Simulation summary

| Crystal | Case | Functional | Remark | Result |
|---|---|---|---|---|
| adsorbed CH3C(CH3)O on Si–Ti-terminated C54-TiSi2(131) (lattice constants ordered a < b < c) | - | r2SCAN+rVV10//rev-vdW-DF2 | the same calculation in rev-vdW-DF2 missed its lab check | ΔE_ads (negative for stable adsorption) -2.11 eV; reaction energy to form it from the gases CH4, H2O and H2 1.13 eV |
| CH3_ads on molybdenum (111) | - | r2SCAN+rVV10//rev-vdW-DF2 | the same calculation in rev-vdW-DF2 missed its lab check | ΔE_ads (negative for stable adsorption) -2.43 eV; ΔE_f [CH4(g)/H2(g) reference] -0.08 eV |
| Mo(CO)6 on trimethylsilylated α-cristobalite SiO2(101) (2.4 OSiMe3 and 2.4 OH per nm²) | coverage 0.61 per nm², intact | RPBE-D3//r2SCAN+rVV10 | not checked against measurements; one of several forms of this termination | binding energy to the surface (negative if bound) -0.51 eV |
| adsorbed S atom on Si(100)-2×1 with each dimer capped by one OH and one H and all OH groups along one side of the row | coverage 0.85 per nm² | r2SCAN+rVV10 | not checked against measurements; a bond of the surface opens | binding energy to the surface (negative if bound) -4.66 eV |
| Sc(acac)3 adsorbed on Al/Sc-terminated Al3Sc(111) precovered with 1.5 acac per nm² | 2.03 nm² cell, acac: acetylacetonate | RPBE//rev-vdW-DF2 | the same calculation in rev-vdW-DF2 missed its lab check on clean surfaces | ΔE_ads (negative for stable adsorption) 1.68 eV; E_ads − E_ads(clean surface), positive if weaker 0.96 eV |
| Rh(acac)(CO)2 adsorbed on Rh(111) precovered with 23.5 B per nm² | 1.57 nm² cell, acac: acetylacetonate | optB88-vdW//rev-vdW-DF2 | the same calculation in rev-vdW-DF2 missed its lab check on clean surfaces; the surface itself rearranges; the layer has a lower arrangement that the search missed; the search may have missed a lower arrangement of the layer | ΔE_ads (negative for stable adsorption) -3.65 eV; E_ads − E_ads(clean surface), positive if weaker -0.38 eV |
| acetone adsorbed on bare anatase TiO2(101) | coverage 0.86 per nm², intact | r2SCAN+rVV10 | - | binding energy to the surface (negative if bound) -1.19 eV |
| AlMe3 adsorbed on a free monolayer of MoS2 | coverage 0.72 per nm², intact | HSE06-D3//r2SCAN+rVV10 | not checked against measurements; counts from the monomer, though the vapour can be largely dimers | binding energy to the surface (negative if bound) -0.78 eV |
| hexafluorobutadiene adsorbed on hydroxylated monoclinic HfO2(-111), with 2.3 terminal OH, 2.3 bridging OH and 2.3 H2O per nm² | coverage 0.76 per nm², intact | rev-vdW-DF2//r2SCAN+rVV10 | not checked against measurements; at best metastable, as a reacted form is lower in r2SCAN+rVV10 | binding energy to the surface (negative if bound) -0.49 eV |
| hexamethyldisiloxane adsorbed on bare Cu(111) | coverage 0.67 per nm², intact | vdW-DF2 | the same calculation in r2SCAN+rVV10 missed its lab check | binding energy to the surface (negative if bound) -0.53 eV |
| EtOH adsorbed on Si0.5Ge0.5(100), with OH on each dimer's Si and H on its Ge, on alternate sides of the row | coverage 0.82 per nm², intact | rev-vdW-DF2//r2SCAN+rVV10 | not checked against measurements; one random arrangement of the alloy | binding energy to the surface (negative if bound) -0.71 eV |
| β-Si3N4(0001) surface bearing 6.0 OH and 6.0 NH per nm², with adsorbed H2O | coverage 0.67 per nm², intact | HSE06-D3//r2SCAN+rVV10 | not checked against measurements; the surface is metastable, as it has a lower form | binding energy to the surface (negative if bound) -0.58 eV |
| CH3NCH2 adspecies on the Al termination of Al3Ti(110) | - | rev-vdW-DF2 | this method missed its lab check | ΔE_ads (negative for stable adsorption) -1.36 eV; reaction energy to form it from the gases CH4, NH3 and H2 1.74 eV |
| RuCp2 adsorbed on amorphous Al2O3 with 7.2 OH per nm² | coverage 0.90 per nm², intact | HSE06-D3//r2SCAN+rVV10 | not checked against measurements; one small patch, and a learned potential made the glass; the surface is metastable, as it has a lower form | binding energy to the surface (negative if bound) -0.97 eV |
| C2H2 adsorbed on the Mo/N-terminated (001) surface of β-Mo2N | - | r2SCAN+rVV10//rev-vdW-DF2 | the same calculation in rev-vdW-DF2 missed its lab check | ΔE_ads (negative for stable adsorption) -2.93 eV; ΔE_f [CH4(g)/H2(g) reference] 1.98 eV |
| AlMeCl2 adsorbed on hydroxylated monoclinic ZrO2(-111), with 4.5 bridging OH per nm² | coverage 0.75 per nm², intact | ωB97M-V//r2SCAN+rVV10 | not checked against measurements; counts from the monomer, though the vapour can be largely dimers; a bond of the surface opens | binding energy to the surface (negative if bound) -3.42 eV |
| SiH(NMe2)3 adsorbed on TiN(111), with a full layer of O in the places of the next N, and H on one O in three | coverage 1.08 per nm², intact | rev-vdW-DF2 | not checked against measurements; an idealized termination | binding energy to the surface (negative if bound) -1.02 eV |
| NO adsorbed on Ir(111), with a quarter layer of O in fcc hollows (2×2) | coverage 0.98 per nm², intact | rev-vdW-DF2 | not checked against measurements | binding energy to the surface (negative if bound) -2.23 eV |
| CHF3 at the OH-terminated 4H-SiC(0001) surface, one OH per topmost Si | coverage 1.02 per nm², intact | ωB97M-V//r2SCAN+rVV10 | not checked against measurements; an idealized termination | binding energy to the surface (negative if bound) -0.25 eV |
| MoF6 adspecies on the Si termination of Mo5Si3(110) | - | RPBE//rev-vdW-DF2 | the same calculation in rev-vdW-DF2 missed its lab check | ΔE_ads (negative for stable adsorption) -0.79 eV; formation energy E_f with respect to solid molybdenum and gaseous HF and H2 -1.93 eV |
| adsorbed CO on tetragonal MoSi2(112) (Si termination, 2.4 Cl/nm² preadsorbed) | 1.65 nm² cell | rev-vdW-DF2 | this method missed its lab check on clean surfaces | ΔE_ads (negative for stable adsorption) -1.04 eV |
| GaCl3 adsorbed on bare Ru(0001) | coverage 0.99 per nm², intact | r2SCAN+rVV10 | this method missed its lab check; counts from the monomer, though the vapour can be largely dimers; at best metastable, as a reacted form is lower in r2SCAN+rVV10 | binding energy to the surface (negative if bound) -2.76 eV |
| Si-terminated TaSi2(10-12) slab with adsorbed cyclo[CH(SiI3)CHCHCHCH] | - | r2SCAN+rVV10//rev-vdW-DF2 | the same calculation in rev-vdW-DF2 missed its lab check | ΔE_ads (negative for stable adsorption) -1.66 eV; E_f (vs. HI(g), SiH4(g), CH4(g), H2(g)) 2.83 eV |
| CF4 adsorbed on bare cubic TaN(100), distorted | coverage 0.65 per nm², intact | vdW-DF2 | the same calculation in r2SCAN+rVV10 missed its lab check; the thin slab distorts; the surface is metastable, as it has a lower form; at best metastable, as a reacted form is lower in r2SCAN+rVV10 | binding energy to the surface (negative if bound) -0.20 eV |